DFT results

At the r2SCAN+rVV10 level, sulfur hexachloride [R-3, #148] shows a Vzz(Cl) of 42.02 10²¹ V/m², a ηQ(Cl) of 0.06, a ³⁵Cl NQR frequency of 41.53 MHz and a ³⁵Cl nuclear quadrupole coupling constant of 83.01 MHz. At the DFT (r2SCAN) level, NO3Cl [P21] shows a Vzz(Cl) of 60.51 10²¹ V/m², a ηQ(Cl) of 0.09, a ³⁵Cl NQR frequency of 59.84 MHz and a ³⁵Cl nuclear quadrupole coupling constant of 119.53 MHz. According to r2SCAN+rVV10, iodine(I) chloride [P21/c, #14] has a Vzz(Cl) of 34.21 10²¹ V/m², a ηQ(Cl) of 0.06, a ³⁵Cl NQR frequency of 33.81 MHz and a ³⁵Cl nuclear quadrupole coupling constant of 67.59 MHz.